Computed values

Calculations on a surface O atom (bonded to Si, and to O of the adsorbate; accepting an H bond from O; 2.0 Å below the adsorbate-free surface's top heavy atom) beside adsorbed atomic O on SiO$_{2}$ (amorphous, 4.1 surface OH per nm²) (adsorbed at an areal density of 0.69/nm²) with r²SCAN on r²SCAN+rVV10 geometries (remark: one small patch, and a learned potential made the glass; the surface is metastable, as it has a lower form; a bond of the surface opens) yield a Bader charge of O (ground state) of -0.84 e. Calculations on an O atom (in C2H3O2; bonded to C, and to Hf of the surface) of reacted acetic acid (split into C2H3O2 (on Hf) and H (on O)) on hydroxylated (-111) facet of m-HfO$_{2}$ bearing 2.3 terminal and 2.3 bridging OH groups plus 2.3 adsorbed H$_{2}$O per nm² (adsorbed at an areal density of 0.76/nm²) with r²SCAN on r²SCAN+rVV10 geometries (remark: other products may be lower) yield a Bader charge of O (ground state) of -1.26 e, a Bader charge of O (with the core hole, counting its charge) of -0.74 e and an adsorbate's gain of Bader electrons with the core hole (which overstates the charge transfer) of 0.20. Calculations on a surface O atom (bonded to Ga and 3 In; 2.9 Å below the adsorbate-free surface's top heavy atom) beside reacted HF (split into F (on In and Zn) and H (on O)) on bare a-InGaZnO$_{4}$ surface (adsorbed at an areal density of 0.86/nm²) with r²SCAN on r²SCAN+rVV10 geometries (remark: one small patch, and a learned potential made the glass; other products may be lower) yield a Bader charge of O (ground state) of -1.25 e and a Bader charge of O (with the core hole, counting its charge) of -0.80 e. With r²SCAN on r²SCAN+rVV10 geometries, we obtain for an O atom (bonded to C, and to Al of the surface) of intact adsorbed EtCOOH on bare NiAl(110) (coverage 1.08 per nm²) a Bader charge of O (ground state) of -1.36 e, a Bader charge of O (with the core hole, counting its charge) of -0.83 e and an adsorbate's gain of Bader electrons with the core hole (which overstates the charge transfer) of 0.61. Calculations on an O atom (in H2O4Ru; bonded to H and Ru, and to Si of the surface; one of 2 alike) of reacted RuO4 (split into Ru (on Si), 2 × OH (with H from the slab, on Si) and 2 × O (on Si)) on Si(111), with one H on each top Si atom (coverage 0.87 per nm²) with r²SCAN on r²SCAN+rVV10 geometries (remark: other products may be lower) yield a Bader charge of O (ground state) of -1.40 e, a Bader charge of O (with the core hole, counting its charge) of -0.86 e and an adsorbate's gain of Bader electrons with the core hole (which overstates the charge transfer) of 0.30. With r²SCAN on r²SCAN+rVV10 geometries, we obtain for a surface O atom (bonded to H and 2 Al; donating an H bond to Cl; 2.5 Å below the adsorbate-free surface's top heavy atom) beside intact adsorbed HfCl4 on Al$_{2}$O$_{3}$ (amorphous, 7.2 surface OH per nm²) (adsorbed at an areal density of 0.90/nm²) (remark: one small patch, and a learned potential made the glass; the surface is metastable, as it has a lower form; a bond of the surface opens) a Bader charge of O (ground state) of -1.53 e and a Bader charge of O (with the core hole, counting its charge) of -0.93 e. Calculations on an O atom (in C7H12NOZr; bonded to H and Zr, and to Zr of the surface) of the adsorbed product of the step O-Zr(C5H5)(NMe2)2* + H2O → O-Zr(C5H5)(NMe2)(OH)* + HNMe2 (earlier: ZrCp(NMe2)3 binds at O-H and loses NMe2 as HNMe2) on hydroxylated monoclinic ZrO2(-111), with 4.5 bridging OH per nm² (coverage 0.75 per nm²) with r²SCAN on r²SCAN+rVV10 geometries (remark: the product may have lower forms) yield a Bader charge of O (ground state) of -1.32 e, a Bader charge of O (with the core hole, counting its charge) of -0.83 e and an adsorbate's gain of Bader electrons with the core hole (which overstates the charge transfer) of 0.22. With r²SCAN on r²SCAN+rVV10 geometries, we obtain for a surface O atom (bonded to 3 Ta; 2.8 Å below the surface's top heavy atom) of Ta$_{2}$O$_{5}$ (amorphous, 4.7 surface OH per nm²) (remark: one small patch, and a learned potential made the glass; the surface is metastable, as it has a lower form) a Bader charge of O (ground state) of -1.27 e and a Bader charge of O (with the core hole, counting its charge) of -0.78 e. Calculations on Sn on In's site in bixbyite In2O3 in Ia-3 (charge +1, on the In site with 6 O at 2.18 Å) with r²SCAN yield a Bader charge of O (mean over 6 atoms 2.1 Å from the defect's centre) of -1.29 e, a Bader charge of In (mean over 6 atoms 3.4 Å from the defect's centre) of 1.93 e and a Bader charge of In (mean over 3 atoms 3.8 Å from the defect's centre) of 1.93 e. Calculations on a defect pair of Si substituting for Hf and N substituting for O in ordered Hf$_{0.5}$Zr$_{0.5}$O$_{2}$ in Pc (polar orthorhombic phase, alternating Hf/Zr (001) layers, charge state -1, O site coordinated by 2 Hf (2.12–2.24 Å) and 2 Zr (2.15–2.26 Å)) with r²SCAN yield a Bader charge of O (mean over 2 atoms 2.0 Å from the defect's centre) of -1.51 e, a Bader charge of O (one atom 2.3 Å from the defect's centre) of -1.50 e, a Bader charge of O (one atom 2.5 Å from the defect's centre) of -1.27 e, a Bader charge of O (one atom 2.6 Å from the defect's centre) of -1.28 e, a Bader charge of Zr (one atom 2.9 Å from the defect's centre) of 2.64 e and a Bader charge of Zr (one atom 3.0 Å from the defect's centre) of 2.62 e. With r²SCAN on r²SCAN+rVV10 geometries, we obtain for a surface O atom (bonded to 3 Sn; 2.0 Å below the surface's top heavy atom; one of 12 alike) of fluorinated rutile SnO$_{2}$(110) surface (4.7 terminal F/nm², 4.7 bridging F/nm²) a Bader charge of O (ground state) of -1.27 e and a Bader charge of O (with the core hole, counting its charge) of -0.78 e. Calculations on a surface O atom (bonded to 3 Mg, and to Hf of the adsorbate; 0.1 Å above the adsorbate-free surface's top heavy atom) beside the adsorbed product of the step O-H* + HfCl4 → O-HfCl3* + HCl on hydroxylated MgO(111), with 13.1 bridging OH per nm² (coverage 1.09 per nm²) with r²SCAN on r²SCAN+rVV10 geometries (remark: the product may have lower forms) yield a Bader charge of O (ground state) of -1.40 e and a Bader charge of O (with the core hole, counting its charge) of -0.82 e. With r²SCAN, we obtain for a defect pair of a missing O atom and Mg substituting for Ga in beta-Ga$_{2}$O$_{3}$ in C2/m (charge state +1, O site with 4 Ga neighbours at 1.87–2.08 Å and Ga site with 6 O neighbours at 1.94–2.08 Å) a Bader charge of O (mean over 2 atoms 2.1 Å from the defect's centre) of -1.34 e, a Bader charge of O (mean over 2 atoms 2.2 Å from the defect's centre) of -1.35 e, a Bader charge of Ga (mean over 2 atoms 2.7 Å from the defect's centre) of 1.94 e, a Bader charge of O (one atom 2.9 Å from the defect's centre) of -1.29 e, a Bader charge of O (one atom 3.0 Å from the defect's centre) of -1.35 e and a Bader charge of Ga (mean over 2 atoms 3.2 Å from the defect's centre) of 1.99 e. With r²SCAN on r²SCAN+rVV10 geometries, we obtain for a surface O atom (bonded to Al, and to Mo of the adsorbate; level with the adsorbate-free surface's top heavy atom) beside the adsorbed product of the step O-H* + MoO2Cl2 → O-MoO2Cl* + HCl on AlN(10-10) slab with each top Al terminated by a single OH and each top N by a single H (adsorbed at an areal density of 1.08/nm²) (remark: the surface is metastable, as it has a lower form; the product may have lower forms) a Bader charge of O (ground state) of -1.30 e and a Bader charge of O (with the core hole, counting its charge) of -0.79 e. Calculations on an O atom (bonded to Ru, and to 2 Ru of the surface) of intact adsorbed RuO4 on Ru(0001), with a quarter layer of O in hcp hollows (2×2) (coverage 0.99 per nm²) with r²SCAN on r²SCAN+rVV10 geometries (remark: partly dissociated, with a bond stretched by over 18%; at best metastable, as a reacted form is lower) yield a Bader charge of O (ground state) of -0.86 e, a Bader charge of O (with the core hole, counting its charge) of -0.65 e and an adsorbate's gain of Bader electrons with the core hole (which overstates the charge transfer) of 0.82. Calculations on a surface O atom (bonded to 2 H; accepting an H bond from O, donating 2 H bonds to O; 2.1 Å above the adsorbate-free surface's top heavy atom) beside reacted OH (split into O (on Ti) and H2O (with OH from the slab, with no bond to the surface)) on (111)-oriented TiN with O on every N site of the next growth layer and H attached to one of every three such O atoms (adsorbed at an areal density of 1.08/nm²) with r²SCAN on r²SCAN+rVV10 geometries (remark: an idealized termination; other products may be lower) yield a Bader charge of O (ground state) of -1.27 e and a Bader charge of O (with the core hole, counting its charge) of -1.09 e. With r²SCAN, we obtain for $\mathrm{O_{i}}$ diffusion in TiSi in Pnma (highest saddle point on the [010] migration path, O adjacent to 1 Si and 2 Ti) a Bader charge of O of -1.55 e and a Bader volume of O of 10.6 Å³. With r²SCAN, we obtain for a defect pair of a missing O atom and As substituting for Ge in rutile GeO$_{2}$ in P4$_{2}$/mnm (charge +1, atom: O with 1 As at 1.90 Å and 2 Ge at 1.90 to 1.97 Å, 1.9 Å from the defect) a Bader charge of O (ground state) of -1.22 e and a change in the Bader charge of O (from the perfect crystal) of 0.07 e. With r²SCAN on r²SCAN+rVV10 geometries, we obtain for a surface O atom (bonded to 3 La; level with the surface's top heavy atom; one of 9 alike) of clean h-La$_{2}$O$_{3}$(0001) surface (remark: a little less sure, as it converged slowly) a Bader charge of O (with the core hole, counting its charge) of -0.83 e.